## hole in corundum-structured In2O3 under strains of 0% and −2%
PBEsol+U results
energy lowering from the delocalized to the self-trapped state: 0.826 eV
activation barrier for site-to-site hopping: 0.423 eV
optical trap energy: 2.14 eV

## Br2CsF [P4/mmm]
r2SCAN meta-GGA results
stabilisation energy of the self-trapped hole relative to the delocalised hole: 0.75 eV
ε_STH − ε_VBM: 1.92 eV

## BaAg2SnS4 [I222]
HSE06 hybrid DFT results
computed direct band gap: 1.87 eV

## Co4Ge2Si2Y3 [I4/mmm], (001) face
r2SCAN meta-GGA results
work function Φ: 2.8 eV

## BaSc2Ti3Ru4 [P4/nmm]
r2SCAN meta-GGA results
net magnetic moment μ: 0.1 μ_B/atom

## CGaOSc [R3m], (11-20) face
r2SCAN+rVV10 results
depth of the valence band maximum below the vacuum level in semilocal DFT: 3.74 eV
semi-local DFT electron affinity (EA): 2.38 eV

## SiC: 4H-SiC with 3 O added, structure c930fd
PBEsol results
energy relative to the starting structure: -0.88 eV

## rubidium palladium germanide (RbPd2Ge2) [I4/mmm], (001) face, another cut
r2SCAN meta-GGA results
surface formation energy: 0.5 J/m^2

## O5SnTe [C222_1], (011) face
r2SCAN meta-GGA results
depth of the valence band maximum below the vacuum level in semilocal DFT: 8.98 eV
semi-local DFT electron affinity (EA): 7.72 eV

## H/I-terminated Si(111) (H:I = 2:1, ε = +1%)
LDA results
energy of grafting: -0.277 eV per site
ionization energy I: 5.06 eV
electron affinity: 4.65 eV

## GeO9Si3Sr [P-6c2]
r2SCAN meta-GGA results
computed E_gap: 4.8 eV

## lithium iridium sulfide (LiIrS2) [P-3m1], face: (0 0 1)
r2SCAN+rVV10 results
area fraction of {0001} facets in the Wulff shape: 22 %